DFT results

- monoclinic HfO₂ (#14), Na_{Hf} defect, net spin 1 μB at charge 0 and 0 μB at charge -1, in a metastable form at charge 0: DFT (r2SCAN) (remark: such values missed their lab check) effective vibrational quantum ħΩ at charge 0 along the generalized coordinate Q between charge states 0 and -1 25 meV, reorganisation energy λ for q = -1, starting at the q = 0 equilibrium geometry 1.21 eV, HR factor, q = -1, starting at the q = 0 geometry 33, effective vibrational quantum ħΩ at charge -1 along the generalized coordinate Q between charge states 0 and -1 31 meV, luminescence band width at 0 K for capture of an electron by the defect with charge 0 0.54 eV
- GaN, Li_{Ga} defect, net spin 2 μB at charge 0 and 1 μB at charge -1: hybrid DFT (HSE06) (remark: such values missed their lab check) effective vibrational quantum ħΩ at charge 0 along the generalized coordinate Q between charge states 0 and -1 34 meV, reorganisation energy λ for q = -1, starting at the q = 0 equilibrium geometry 0.65 eV, HR factor, q = -1, starting at the q = 0 geometry 14, effective vibrational quantum ħΩ at charge -1 along the generalized coordinate Q between charge states 0 and -1 42 meV